Simulation summary

Q: What does r²SCAN, Reuss's bound at 300 K give for tetragonal SrAu2F8 [I422, No. 97]?
A: The r2SCAN-calculated K_Reuss at room temperature is 28.9 GPa.

Task: estimate the hybrid DFT (HSE06) result for Sc4In2O9 [P-3c1].
Answer: calculated min. direct gap 5.56 eV, calculated band gap including spin-orbit coupling 5.40 eV and decomposition energy (negative if stable) 41 meV/atom

Task: estimate the RPBE result for the orthorhombic TiTa4W3 (001) surface [Pmmm, No. 47].
Answer: RPBE adsorption energy of O -2.793 eV

Task: estimate the the study of a defect (r²SCAN, against HSE06's band edges) result for a Mo atom occupying a Ta lattice site in orthorhombic ZrTaN3 [Pnma, No. 62].
Answer: defect formation energy at mid-gap under the most favorable growth conditions 0.42 eV and defect formation energy at mid-gap on the lowest-energy site under the most favorable growth conditions 0.42 eV